Calculated properties

[RPBE] tetragonal CrRu2Zr(110) slab in P4/mmm, 6.7 Å thick: magnetic moment = 0.53 μB/atom
[RPBE] hexagonal CoGe2Mn in P6/mmm: magnetic moment = 0.45 μB/atom
[WC] NiAl, (110) film, about 12 Å thick, with Fe for the outermost Al: magnetic moment = 0.60 μB/atom
[WC] tetragonal LaMnRuSi2(100) slab in I-4m2, 8.1 Å thick: magnetic moment = 0.54 μB/atom
[LDA] Ti3InO6 in R3: magnetic moment = 0.17 μB/atom
[PBEsol] tetragonal FeNi3(100) slab in I4/mmm, 5.3 Å thick: magnetic moment = 1.27 μB/atom
[PBEsol] tetragonal CeCu2Ge2(100) slab in I4/mmm, 4.2 Å thick: magnetic moment = 0.17 μB/atom
[PW91] RhAl, (110) film, about 8 Å thick, with Fe for the outermost Al: magnetic moment = 0.96 μB/atom
[PBE] orthorhombic Al3CoNi2 in Cmmm: magnetic moment = 0.05 μB/atom
[PBEsol] monoclinic CuNi5 in Cm: magnetic moment = 0.48 μB/atom
[PBEsol] trigonal CrNiTe2 in P-3m1: magnetic moment = 0.68 μB/atom
[PBE] orthorhombic GeSnV(010) slab in Fdd2, 6.7 Å thick (remark: doubtful): magnetic moment = 0.27 μB/atom
[PBEsol] CsVBr3 in P63/mmc (remark: not the ground state): magnetic moment = 0.60 μB/atom
[PBE] tetragonal AuBi2CuFe2(001) slab in P-4m2, 22.7 Å thick: magnetic moment = 0.86 μB/atom
[revPBE] tetragonal CaCo2P2 in I4/mmm: magnetic moment = 0.24 μB/atom
[PBEsol] FeIrCo12 in R-3 (remark: doubtful): magnetic moment = 1.58 μB/atom